Computed values

crystal	system	functional	remark	thermochemical threshold at 0 K [eV]
gas-phase dissociative electron attachment e⁻ + CH3C≡CH → CH2C≡CH + H⁻	parent molecule: propyne	r2SCAN-D4//ωB97X-D3(BJ)	not checked against measurements	2.87
gas-phase dissociative ionization e⁻ + SnCl(NMe2) → SnCl + NMe2⁺ + 2 e⁻	-	r2SCAN-D4//ωB97X-D3(BJ)	not checked against measurements; a ground state's spin is unsure; the ion is taken intact, though it has a lower isomer	11.24
gas-phase dissociative electron attachment e⁻ + NEt3 → CH3CHN(CH2CH3)2 + H⁻	parent molecule: triethylamine	ωB97M-V//ωB97X-D3(BJ)	not checked against measurements	3.02
the gas-phase ion-pair formation e⁻ + Mg(NEtMe)(OH) → Mg(NEtMe)⁺ (rearranged) + OH⁻ + e⁻	-	r2SCAN-D4//ωB97X-D3(BJ)	not checked against measurements	9.56